Formula & Space group & Case & Functional & Shortest B-N distance [Å] & Distance of B from the nearest ideal Zr site (a vacated one) [Å] \\
\hline
ZrN & Fm-3m, no. 225 & V_Zr–B complex, B in 3-fold N coordination & r2SCAN & 1.52 & 1.00 \\